Simulation summary

Formula  Space group  Functional  Remark  Mixing energy relative to In3P2As and Al3P2As in the Cm structure [meV per atom]
monoclinic AlIn2P2As  Cm, #8  PBE+D3(BJ)+SOC  doubtful: it includes the strain energy of another functional's geometry  12.63